First-principles data

rev-vdW-DF2 run on Ba2TaS2Se2 [I4/mmm], (100) surface, 4.8 Å film finished: mean density of states in a window of roughly ±0.2 eV centred on EF = 0.698 states/eV per atom
HSE run on LiPoO2Br(010) slab [No. 11], t_film = 6.1 Å finished: surface energy = 0.4 J/m²
r²SCAN run on Sr3Ta2O7 [No. 139], vanadium substituting for Ta, 1 out of 4 finished: mean density of states in a window of roughly ±0.4 eV centred on EF = 0.148 states/eV per atom, spin polarisation in the vicinity of the Fermi level = -18.26 %, total spin magnetic moment of the cell = 2.782 μB, maximum atom-resolved spin moment = 2.018 μB
optB88-vdW run on NbMoW5 [No. 8] finished: mean density of states in a window of roughly ±0.4 eV centred on EF = 0.459 states/eV per atom